Simulation summary

Within r2SCAN+rVV10, the reaction Mo(CO)2(NO)* + H2 → MoH(CO)2(NO)* + H* (with that H on an atom that held the fragment) on amorphous SiO2 with 4.1 OH per nm², carrying the product of O-H* + Mo(MeCp)(CO)2(NO) → O-Mo(CO)2(NO)* + MeCpH (1.45 nm² cell) (remark: one patch of a glass that a learned potential made; the slab has a lower form) is found to have a H–O bond length of the newly formed bond in the product of 0.97 Å and a Mo–H bond length of the newly formed bond in the product of 1.80 Å.